Simulation summary

Formula & Space group & System & Method & Remark & Result & measured \\
\hline
tetragonal ZrCrN₂ & P4/mmm & - & PET-OMat-S (machine-learned potential) & - & bulk modulus B0 202 GPa & - \\
tetragonal Hf₂ZrTiO₈ & P4̄m2 & superlattice with a 2 + 2 repeat & PBE & - & effective mass of electrons 1.17 m_0 & - \\
cubic Y₆AlGaC₂ & Fm3̄m & superlattice with a 1 + 1 repeat & LDA & - & E_form -0.48 eV/atom & - \\
orthorhombic Fe₂CoNiB₄ & Pmm2 & superlattice with a 1 + 1 repeat & PBEsol & - & magnetization M 0.15 Bohr magnetons per atom & - \\
orthorhombic Ag₂PdSn & Pmn2₁ & - & PBEsol & - & V/N 17.1 Å^3/atom & - \\
3R-MoSSe & R3m & - & PBE+D3(BJ) & - & lattice constant a 3.217 Å; lattice constant c 18.48 Å; mass density 6.227 g/cc; average nearest-neighbor distance 2.444 Å; average distance d_avg from Se to the 3 nearest atoms 2.523 Å & - \\
monoclinic PdBrCl & Cc & superlattice with a 1 + 1 repeat & LDA & - & calculated energy band gap 0.50 eV & - \\
In2GaAlAs2P2 & Pmm2 & 2 + 2 superlattice & GLLB-SC & - & hole effective mass (harmonic mean over directions) 0.203 m_0 & - \\
CuAu-ordered In₀.₅Ga₀.₅P & - & - & GW (G₀W₀@PBE) & - & calculated energy band gap 1.65 eV & In0.5Ga0.5P (phase not stated): band gap 1.8 eV \\
hexagonal Co₃Ir & P6₃/mmc & - & PBEsol & - & magnetization M 1.34 Bohr magnetons per atom & - \\
monoclinic Al₃Ga₃As₂Sb₄ & Pm & superlattice with a 1 + 1 repeat & r2SCAN & - & V/N 27.1 Å^3/atom & - \\
HfSeTe & - & two-dimensional crystal, bilayer, parallel stacking, Te over Hf & PBE & - & density of states N(E) averaged over approximately EF ± 0.2 eV 0.214 states/eV per atom & - \\
monoclinic Pb₃CdTe₂Se₂ & Cm & superlattice with a 1 + 1 repeat & PBEsol & - & E_form -0.42 eV/atom & - \\
monoclinic ordered Hf₀.₅Ti₀.₅Si & P2₁/c & superlattice with a 2 + 2 repeat & PBEsol & - & V/N 15.7 Å^3/atom & - \\
trigonal ordered Al₀.₅Ga₀.₅As & P3m1 & superlattice with a 3 + 3 repeat & PBEsol & - & mass density 4.452 g/cc; average nearest-neighbor distance 2.460 Å; lattice constant a 4.010 Å; lattice constant c 19.81 Å; average distance d_avg from Ga to the 4 nearest atoms 2.464 Å; average distance d_avg from Al to the 4 nearest atoms 2.461 Å & - \\
tetragonal FePt₂Cu & P4/mmm & - & MACE-MPA-0 (machine-learned potential) & not the ground state & V/N 14.0 Å^3/atom & - \\
orthorhombic ZrAlFe₄ & Pmma & superlattice with a 2 + 2 repeat & EAM (force field) & - & bulk modulus B0 173 GPa & - \\
Cu2ScAlO4 & P-3m1 & 1 + 1 superlattice & MACE-MPA-0 (machine-learned potential) & - & bulk modulus B0 136 GPa & - \\
Al3PSb2 & Imm2 & - & LDA & doubtful: it includes the strain energy of another functional's geometry & E_form -0.31 eV/atom & - \\
hexagonal ordered W₀.₅Mo₀.₅Se₂ & P6̄m2 & - & rVV10 & - & bulk modulus B0 51 GPa & - \\
SnSiCS & - & two-dimensional crystal, bilayer, parallel stacking, Sn over S & PBEsol & doubtful & electron affinity 3.63 eV & - \\
trigonal AgAu & P3m1 & superlattice with a 2 + 2 repeat & PBEsol & doubtful & density of states N(E) averaged over approximately EF ± 0.4 eV 0.274 states/eV per atom & - \\
MnFeCo2Pd2Ni2 & Pmmm & 1 + 1 superlattice & SevenNet-l3i5 (machine-learned potential) & - & bulk modulus B0 163 GPa & - \\
boron phosphide (BP) & - & two-dimensional crystal, bilayer, parallel stacking, B above a hollow site & rev-vdW-DF2 & doubtful & ionization potential (IP) 5.21 eV & - \\